Simulation summary

Task: estimate the r²SCAN result for an O atom (bonded to 1 In, 1 Ga and 1 Zn; 3.11 Å from the defect) at an O vacancy holding one H (charge +1; as H on metal; the missing O was bonded to 1 In and 2 Zn; nearest metals Zn at 2.0 Å, In at 2.1 Å, Zn at 2.3 Å, Ga at 2.8 Å and Ga at 3.0 Å) in amorphous InGaZnO4 (remark: such values missed their lab check; a learned potential made the glass).
Answer: ¹⁷O quadrupole coupling constant (C_Q) 5.25 MHz and quadrupolar asymmetry 0.51

Q: What does LAK on r2SCAN geometries give for an O atom (bonded to 3 In and 1 Ga; 3.68 Å from the defect) at an O vacancy (charge 0; the missing O was bonded to 1 In and 2 Ga; nearest metals Ga at 1.4 Å, In at 1.9 Å, Ga at 2.0 Å, In at 3.5 Å and In at 3.6 Å) in amorphous In-Ga-Zn-O (In:Ga:Zn = 4:1:1) (remark: such values missed their lab check; a learned potential made the glass)?
A: The ¹⁷O quadrupole coupling constant (C_Q) is -1.47 MHz.

Q: What does r²SCAN give for an O atom (bonded to 3 In and 1 Ga; 3.04 Å from the defect) at an O vacancy holding one H (charge +1; as H on metal; the missing O was bonded to 2 In and 1 Ga; nearest metals Ga at 2.0 Å, In at 2.4 Å, In at 2.7 Å, In at 3.1 Å and In at 3.3 Å) in amorphous In-Ga-Zn-O (In:Ga:Zn = 10:1:1) (remark: such values missed their lab check; a learned potential made the glass)?
A: The ¹⁷O quadrupole coupling constant (C_Q) is 3.72 MHz and the quadrupolar asymmetry is 0.43.

Q: What does r²SCAN give for an O atom (neighbours Ga at 1.85 Å (which has 4 O), Zn at 1.90 Å (4 O), Zn at 1.92 Å (4 O), In at 2.63 Å (4 O); 3.37 Å from the defect) at an O vacancy holding one H (charge -1; as H on metal; the missing O was bonded to 2 In and 1 Ga; nearest metals In at 1.4 Å, In at 1.8 Å, Ga at 2.3 Å, Zn at 3.4 Å and Zn at 3.4 Å) in amorphous In-Ga-Zn-O (In:Ga:Zn = 1:3:2) (remark: such values missed their lab check; a learned potential made the glass; metals trap two of the electrons, and in HSE06 such forms are almost never as stable as charge +1)?
A: The ¹⁷O quadrupole coupling constant (C_Q) is 3.84 MHz and the quadrupolar asymmetry is 0.64.

Task: estimate the LAK on r2SCAN geometries result for an O atom (bonded to 3 Ga; 3.14 Å from the defect) at interstitial H (charge -1; as H on metal; nearest metals Ga at 1.6 Å, Zn at 1.8 Å, Ga at 2.9 Å, Ga at 3.2 Å and Zn at 3.2 Å) in amorphous Ga-Zn oxide (Ga:Zn = 2:1) (remark: such values missed their lab check; a learned potential made the glass; usually not the lowest form at this charge; includes a lasting rearrangement of the glass).
Answer: ¹⁷O quadrupole coupling constant (C_Q) 4.84 MHz

Task: estimate the HSE06 on r2SCAN geometries result for an O atom (bonded to 1 In and 2 Ga; 3.43 Å from the defect) at interstitial H (charge +1; as a hydroxyl; nearest metals Ga at 2.3 Å, Ga at 2.6 Å, Ga at 2.6 Å, Ga at 2.7 Å and Ga at 2.9 Å) in amorphous In-Ga mixed oxide with a molar In-to-Ga ratio of 1:5 (remark: such values missed their lab check; a learned potential made the glass).
Answer: ¹⁷O quadrupole coupling constant (C_Q) 5.66 MHz

Q: What does r2SCAN with semicore states give for an O atom (bonded to 2 In and 2 Zn at 1.92 to 2.27 Å) in amorphous In-Ga-Zn-O (In:Ga:Zn = 4:2:3) (defect-free, quenched sample 4) (remark: such values missed their lab check; a learned potential made the glass; the sign means little, as η is near 1)?
A: The ¹⁷O quadrupole coupling constant (C_Q) is -2.51 MHz.

Task: estimate the HSE06 on r2SCAN geometries result for an O atom (bonded to 1 Ga and 2 Zn; 2.53 Å from the defect) at an O vacancy holding two H (charge 0; as two H on metals; the missing O was bonded to 2 Ga and 1 Zn; nearest metals Ga at 1.8 Å, Zn at 1.9 Å, Ga at 2.2 Å, Zn at 3.2 Å and Ga at 3.2 Å) in amorphous Ga-Zn mixed oxide with a molar Ga-to-Zn ratio of 1:1 (remark: such values missed their lab check; a learned potential made the glass; the sign means little, as η is near 1).
Answer: ¹⁷O quadrupole coupling constant (C_Q) 2.92 MHz

Q: What does LAK on r2SCAN geometries give for an O atom (bonded to 4 In; 3.40 Å from the defect) at interstitial H (charge +1; as a hydroxyl; nearest metals In at 2.6 Å, In at 2.6 Å, In at 2.8 Å, In at 2.8 Å and In at 3.5 Å) in a-In₂O₃ (remark: such values missed their lab check; a learned potential made the glass)?
A: The ¹⁷O quadrupole coupling constant (C_Q) is -2.28 MHz.

Task: estimate the HSE06 on r2SCAN geometries result for an O atom (bonded to 3 Ga; 2.78 Å from the defect) (the lower in coupling of 2 such) at an O vacancy holding one H (charge +1; as H on metal; the missing O was bonded to 2 Ga and 1 Zn; nearest metals Ga at 1.9 Å, Ga at 2.0 Å, Ga at 3.2 Å, Ga at 3.3 Å and Zn at 3.5 Å) in amorphous Ga-Zn oxide (Ga:Zn = 5:1) (remark: such values missed their lab check; a learned potential made the glass).
Answer: ¹⁷O quadrupole coupling constant (C_Q) 3.73 MHz

Q: What does HSE06 on r2SCAN geometries give for an O atom (bonded to 1 Ga and 2 Zn; 2.96 Å from the defect) at an O vacancy holding one H (charge -1; as H on metal; the missing O was bonded to 1 Ga and 2 Zn; nearest metals Ga at 1.8 Å, Zn at 2.0 Å, Zn at 2.6 Å, Zn at 3.2 Å and Zn at 3.7 Å) in amorphous In-Ga-Zn oxide (In:Ga:Zn = 1:1:2) (remark: such values missed their lab check; a learned potential made the glass; it may ionize in a larger cell; metals trap two of the electrons, and in HSE06 such forms are almost never as stable as charge +1; includes a lasting rearrangement of the glass)?
A: The ¹⁷O quadrupole coupling constant (C_Q) is 4.96 MHz.

Task: estimate the r²SCAN result for an O atom (bonded to 3 Zn; 3.33 Å from the defect) at an O vacancy (charge +2; the missing O was bonded to 4 Zn; nearest metals Zn at 2.4 Å, Zn at 2.5 Å, Zn at 2.5 Å, Zn at 2.6 Å and Zn at 2.8 Å) in amorphous In-Zn mixed oxide with a molar In-to-Zn ratio of 1:3 (remark: such values missed their lab check; a learned potential made the glass).
Answer: ¹⁷O quadrupole coupling constant (C_Q) 4.60 MHz and quadrupolar asymmetry 0.75

Task: estimate the LAK on r2SCAN geometries result for an O atom (bonded to 2 In, 1 Ga and 1 Zn at 1.91 to 2.16 Å) in amorphous In-Ga-Zn-O (In:Ga:Zn = 2:1:1) (defect-free, quenched sample 4) (remark: such values missed their lab check; a learned potential made the glass).
Answer: ¹⁷O quadrupole coupling constant (C_Q) 0.42 MHz